Computed values

formula  symmetry  case  method  remark  result
VAuAl  P4/nmm  (001) surface, ending in Au over Al  r2SCAN meta-GGA  -  V magnetic moment (topmost sites, within atomic spheres) 1.22 μ_B
Ce₃Rh₄Si₄ (cerium rhodium silicide)  Immm  (107) facet, Rh-terminated, with Rh and Si beneath  r2SCAN meta-GGA  -  Ce magnetic moment (topmost sites, within atomic spheres) 0.92 μ_B
Ca₅MnO₆ (calcium manganese oxide)  C2/m  (101) facet, Ca₅MnO₆-terminated, with Ca₅MnO₆ beneath  r2SCAN+U  -  Mn magnetic moment (topmost sites, within atomic spheres) 4.24 μ_B
Cs2CrH4F10  P21/c  (10-1) surface, ending in H over F, F and F  r2SCAN+U  -  Cr magnetic moment (topmost sites, within atomic spheres) 1.59 μ_B
Eu₂GeB₂O₈(110)  Pbcn  terminated by O (out of GeO₂), with GeO (out of GeO₂) and BO beneath  r2SCAN meta-GGA  -  Eu magnetic moment (topmost sites, within atomic spheres) 6.01 μ_B
GdAgSi  P-62m  (10-10) surface, ending in half a plane of GdAgSi over Ag  r2SCAN meta-GGA  -  Gd magnetic moment (topmost sites, within atomic spheres) 7.12 μ_B
BaMnF₄ (barium manganese fluoride)  Cmc2₁  (010) facet, F-terminated, with F and Ba beneath  r2SCAN+U  -  Mn magnetic moment (topmost sites, within atomic spheres) 4.16 μ_B
FeV2S4  C2/m  (20-1) surface, ending in S over VS  r2SCAN meta-GGA  -  V magnetic moment (topmost sites, within atomic spheres) 1.53 μ_B; Fe magnetic moment (topmost sites, within atomic spheres) 3.47 μ_B
SrCrF₆ (strontium chromium fluoride)  C2/m  (100) facet, F-terminated, with 2 F beneath  r2SCAN+U  -  Cr magnetic moment (topmost sites, within atomic spheres) 1.57 μ_B
NaLaNiWO₆(100)  P2₁/m  terminated by 2 O, with O and LaNiW beneath  r2SCAN+U  -  Ni magnetic moment (topmost sites, within atomic spheres) 1.59 μ_B
SrMnF6  R-3m  (11-20) surface, ending in 2 F over SrMnF2  r2SCAN+U  -  Mn magnetic moment (topmost sites, within atomic spheres) 2.48 μ_B
BaFe₂(SeO₃)₄(001)  P2/c  terminated by O (out of SeO), with half a layer of Ba, Se (out of SeO) and O beneath  r2SCAN+U  -  Fe magnetic moment (topmost sites, within atomic spheres) 3.93 μ_B
4H-BaRhO₃(101̄0)  -  terminated by half a layer of Ba₂O₂, with 2 O beneath  r2SCAN meta-GGA  -  Rh magnetic moment (topmost sites, within atomic spheres) 0.54 μ_B
Ba₄HfRu₃O₁₂ (barium hafnium ruthenium oxide)  R3̄m  (101̄1) facet, terminated by half a layer of Hf, with Ba beneath  r2SCAN meta-GGA  -  Ru magnetic moment (topmost sites, within atomic spheres) 1.08 μ_B
hexagonal Sc₃In(101̄1)  P6₃/mmc  terminated by 2 Sc, with ScIn beneath  r2SCAN meta-GGA  -  Sc magnetic moment (topmost sites, within atomic spheres) 0.43 μ_B
CoN  F-43m  (110) surface, ending in half a plane of CoN over CoN  r2SCAN meta-GGA  -  Co magnetic moment (topmost sites, within atomic spheres) 0.67 μ_B
MoPt2-type VPt₂(011)  Immm  Pt-terminated, with V beneath  r2SCAN meta-GGA  -  V magnetic moment (topmost sites, within atomic spheres) 1.44 μ_B
MnCoGa2  P4/mmm  (001) surface, ending in half a plane of Mn over Ga  r2SCAN meta-GGA  -  Mn magnetic moment (topmost sites, within atomic spheres) 4.02 μ_B; Co magnetic moment (topmost sites, within atomic spheres) 0.69 μ_B
Sm2Cr2C3  C2/m  (001) surface, ending in Sm over C  r2SCAN meta-GGA  4f moments left out  Cr magnetic moment (topmost sites, within atomic spheres) 0.31 μ_B
GaV4S8  F-43m  (100) surface, ending in 4 S over 2 V  r2SCAN meta-GGA  -  V magnetic moment (topmost sites, within atomic spheres) 0.82 μ_B
YbFe2Ge2  I4/mmm  (001) surface, ending in half a plane of Yb over Ge  r2SCAN meta-GGA  -  Fe magnetic moment (topmost sites, within atomic spheres) 2.74 μ_B
NiRe₂O₈ (nickel rhenium oxide)  C2/m  (001) facet, O-terminated, with Re beneath  r2SCAN+U+rVV10  -  Ni magnetic moment (topmost sites, within atomic spheres) 1.73 μ_B
MnB₄ (manganese boride)  Pnnm  (100) facet, terminated by half a layer of Mn, with B beneath  r2SCAN meta-GGA  -  Mn magnetic moment (topmost sites, within atomic spheres) 3.05 μ_B
rock-salt VN  Fm-3m  (111) surface, ending in half a plane of V over N  r2SCAN meta-GGA  -  V magnetic moment (topmost sites, within atomic spheres) 0.97 μ_B
CoRhAs (cobalt rhodium arsenide)  Pnma  (100) facet, Rh-terminated, with Co beneath  r2SCAN meta-GGA  -  Co magnetic moment (topmost sites, within atomic spheres) 1.32 μ_B
Tutton salt K₂Ni(SO₄)₂·6H₂O(010)  -  O-terminated, with H beneath  r2SCAN+U  -  Ni magnetic moment (topmost sites, within atomic spheres) 1.73 μ_B
MnCo₅Al₆ intermetallic  Cmmm  (010) facet, Co₂Al₂-terminated, with MnCoAl₂ beneath  r2SCAN meta-GGA  -  Co magnetic moment (topmost sites, within atomic spheres) 1.25 μ_B; Mn magnetic moment (topmost sites, within atomic spheres) 3.27 μ_B
C15 NpOs₂(100)  -  terminated by half a layer of Os, with Np beneath  r2SCAN meta-GGA  -  Os magnetic moment (topmost sites, within atomic spheres) 0.54 μ_B; Np magnetic moment (topmost sites, within atomic spheres) 3.65 μ_B
EuF₂ (europium fluoride)  Fm3̄m  (111) facet, F-terminated, with Eu beneath  r2SCAN meta-GGA  -  Eu magnetic moment (topmost sites, within atomic spheres) 6.77 μ_B
SrCu3O4  P4/mmm  (100) surface, ending in half a plane of SrCu over 2 O  r2SCAN meta-GGA  -  Cu magnetic moment (topmost sites, within atomic spheres) 0.56 μ_B
SrCu₂(BO₃)₂(001)  I4/mcm  terminated by half a layer of Sr, with Cu₂B₂O₆ beneath  r2SCAN meta-GGA  -  Cu magnetic moment (topmost sites, within atomic spheres) 0.65 μ_B
FeCo₂Ge₂ (iron cobalt germanide)  Pmma  (100) facet, terminated by half a layer of CoGe₂, with FeCo beneath  r2SCAN meta-GGA  -  Co magnetic moment (topmost sites, within atomic spheres) 1.36 μ_B; Fe magnetic moment (topmost sites, within atomic spheres) 2.88 μ_B